Computed values

H₂O₇P₂Yb (space group No. 15) by r2SCAN => interband ε2 (3 eV) 0.90, interband ε2 (5 eV) 0.16
IrPd (space group No. 59) by r2SCAN => interband ε2 (0.5 eV) 162, interband ε2 (0.75 eV) 116, interband ε2 (1 eV) 109, interband ε2 (1.25 eV) 92, interband ε2 (1.5 eV) 57, interband ε2 (2 eV) 33
AsLaNZn (space group No. 186) by r2SCAN => interband ε2 (0.5 eV) 38, interband ε2 (0.75 eV) 15, interband ε2 (1 eV) 9.1, interband ε2 (1.25 eV) 13, interband ε2 (1.5 eV) 11, interband ε2 (2 eV) 2.8
Ag₅CaMg₄ (space group No. 123) by r2SCAN => interband ε2 (3 eV) 3.2, interband ε2 (5 eV) 2.7
B₂NiRu₂ (space group No. 127) by r2SCAN => interband ε2 (3 eV) 13, interband ε2 (5 eV) 9.7
BC₂V₄ (space group No. 63) by r2SCAN => interband ε2 (3 eV) 17, interband ε2 (5 eV) 12
Mg₂Rh (space group No. 139) by r2SCAN => interband ε2 (0.5 eV) 13, interband ε2 (0.75 eV) 10, interband ε2 (1 eV) 19, interband ε2 (1.25 eV) 22, interband ε2 (1.5 eV) 22, interband ε2 (2 eV) 15
Ba₆Cl₃S₂Sb (space group No. 12) by r²SCAN+rVV10 => interband ε2 (3 eV) 2.1, interband ε2 (5 eV) 3.6
ZrNb5 (space group Cmmm) by r2SCAN => interband ε2 (3 eV) 17, interband ε2 (5 eV) 17
Fe₃Si (space group No. 221) by r2SCAN => interband ε2 (3 eV) 11, interband ε2 (5 eV) 8.6
GaLa₂Rh₃ (space group No. 166) by r2SCAN => interband ε2 (3 eV) 18, interband ε2 (5 eV) 10
SrAu3Zn2 (space group Cmcm) by r2SCAN => interband ε2 (3 eV) 6.9, interband ε2 (5 eV) 4.9
Co5In (space group Cmmm) by r2SCAN => interband ε2 (0.5 eV) 57, interband ε2 (0.75 eV) 34, interband ε2 (1 eV) 26, interband ε2 (1.25 eV) 19, interband ε2 (1.5 eV) 20, interband ε2 (2 eV) 15
NiPtScZn (space group No. 216) by r2SCAN => interband ε2 (0.5 eV) 95, interband ε2 (0.75 eV) 26, interband ε2 (1 eV) 18, interband ε2 (1.25 eV) 18, interband ε2 (1.5 eV) 13, interband ε2 (2 eV) 13
Zr2NiAl5 (space group Pbam) by r2SCAN => interband ε2 (3 eV) 17, interband ε2 (5 eV) 12
CoLaY (space group No. 11) by r2SCAN => interband ε2 (0.5 eV) 58, interband ε2 (0.75 eV) 38, interband ε2 (1 eV) 29, interband ε2 (1.25 eV) 26, interband ε2 (1.5 eV) 25, interband ε2 (2 eV) 18
Ba₂Ga₃In₄Pd (space group No. 115) by r2SCAN => interband ε2 (0.5 eV) 65, interband ε2 (0.75 eV) 47, interband ε2 (1 eV) 24, interband ε2 (1.25 eV) 21, interband ε2 (1.5 eV) 27, interband ε2 (2 eV) 23
Co₂P₄RuW (space group No. 187) by r2SCAN => interband ε2 (3 eV) 13, interband ε2 (5 eV) 12
Ba₂CuPdSb₂ (space group No. 187) by r²SCAN+rVV10 => interband ε2 (3 eV) 6.1, interband ε2 (5 eV) 6.7
CoTi₂Zn₂ (space group No. 139) by r2SCAN => interband ε2 (3 eV) 19, interband ε2 (5 eV) 8.8
Ge₂In₃Ni₅ (space group No. 63) by r2SCAN => interband ε2 (3 eV) 12, interband ε2 (5 eV) 12
Sr2Ni3Ge5 (space group Ibam) by r2SCAN => interband ε2 (3 eV) 11, interband ε2 (5 eV) 8.5
Ag₂InRhSc₄ (space group No. 166) by r2SCAN => interband ε2 (3 eV) 12, interband ε2 (5 eV) 8.3
Ag₃Pt₂Zn₄ (space group No. 12) by r2SCAN => interband ε2 (0.5 eV) 76, interband ε2 (0.75 eV) 56, interband ε2 (1 eV) 39, interband ε2 (1.25 eV) 21, interband ε2 (1.5 eV) 17, interband ε2 (2 eV) 8.2